Simulation summary

| Formula | Space group | Functional | V/N [Å^3/atom] |
|---|---|---|---|
| O3 Rb2 Zn2 | P2₁/c | r²SCAN | 15.8 |